With PBEsol, we obtain for an iridium substitutional on tantalum (Ir(Ta)) (site 1 of 2) in BiO₄Ta (P1̄, No. 2) (substitution level 1/4) (remark: doubtful: the moment doesn't fit the electron count, so bands are partly filled on this k-mesh) a net spin magnetic moment per cell of 1.836 Bohr magnetons and a maximum site-projected spin moment of 0.702 Bohr magnetons.

With r2SCAN+rVV10, we obtain for Ga substituting for Co in fluorite-type CoSi2 (Fm-3m) (1 in 8) an average DOS within approximately ±0.4 eV of the Fermi level of 0.213 states/eV per atom.

With MACE-MPA-0 (machine-learned potential), we obtain for Ag₃AuLa₂Y₆ (I4mm, No. 107) a heat of formation of -0.30 eV atom⁻¹.

With r2SCAN, we obtain for the (101̄1) surface plane of IrRu₄ (R3̄m, No. 166) (9.2 Å thick film) a work function Φ of 4.56 eV.